Computed values

formula  space group  theory  energy offset ΔE to the next same-spin valence band [eV]
rhombohedral PuAc3Cs3O8  R-3m  r2SCAN  0.00
cubic AmGdRa2O6  Fm-3m  r2SCAN  0.05